Calculated properties

At the r2SCAN meta-GGA level, orthorhombic silver gold germanide (AgAu14Ge) [Amm2, orthorhombic] shows a N(EF) with SOC of 0.36 per eV per atom. According to r²SCAN+rVV10, triclinic C30H22N2S6 [P-1, triclinic] has a ΔE_hull of 162 meV per atom, a cohesive energy of 5.17 eV atom⁻¹ and a mass density of 1.62 g/cc. According to r²SCAN+rVV10, tetragonal gold gallium telluride (AuGa2Te4) [P-42m, tetragonal] has a reflectivity for light of wavelength 450 nm of 33 %, a reflectivity for light of wavelength 550 nm of 29 %, a reflectivity for light of wavelength 633 nm of 27 % and a reflectivity for light of wavelength 650 nm of 26 %. At the HSE06 hybrid DFT level, Ba3OSeS [P21/m] shows a calculated direct band gap of 2.65 eV and a calculated band gap with SOC of 2.59 eV. At the r2SCAN meta-GGA level, orthorhombic La-Ir-Cu compound La3Ir2Cu3 [Cmcm, orthorhombic] shows a V/N of 22.4 A^3/atom. At the r²SCAN+rVV10 level, cubic octachlorotrisilane [F-43c, cubic] shows a CBM effective mass of 11.00 m0. According to r2SCAN meta-GGA, hexagonal Zr-Ag-In compound ZrAgIn [P-6m2, hexagonal] has a g(EF) of 0.29 per eV per atom. At the r2SCAN meta-GGA level, tetragonal Zr-Ir-Al compound Zr4IrAl [I422, tetragonal] shows a compression modulus of 128 GPa.